{"compound": "(001) Ti2Au surface", "space_group": "I4/mmm", "system": "film thickness 11.1 Å", "method": "vdW-DF-cx", "WF [eV]": 4.20}
{"compound": "(110) Sc2ZrPd3 surface", "space_group": "P4/mmm", "system": "film thickness 6.8 Å", "method": "GGA-PBEsol", "WF [eV]": 3.69}
{"compound": "(100) GdCo2B2 surface", "space_group": "I4/mmm", "system": "film thickness 8.8 Å", "method": "GGA-PBEsol", "WF [eV]": 4.31}
{"compound": "(100) Ta4Nb5 surface", "space_group": "I4/mmm", "system": "film thickness 9.8 Å", "method": "GGA-PBEsol", "WF [eV]": 3.73}
{"compound": "(101) CoNi5 surface", "space_group": "P4/mmm", "system": "film thickness 4.8 Å", "method": "HSE", "remark": "doubtful: the cells may be in different spin or electronic states, so their differences needn't come from the stated change", "WF [eV]": 4.09}
{"compound": "(10-10) Hf6Sb2As surface", "space_group": "P-62m", "system": "film thickness 6.5 Å", "method": "r²SCAN", "WF [eV]": 3.86}
{"compound": "Ta2WS5Se", "space_group": "Cm", "system": "atomically thin sheet, 2L", "method": "HSE06+D3(BJ)", "remark": "doubtful", "WF [eV]": 5.99}
{"compound": "(101) Ba5Sr4Mg surface", "space_group": "P4/mmm", "system": "film thickness 12.9 Å", "method": "BEEF-vdW", "WF [eV]": 2.56}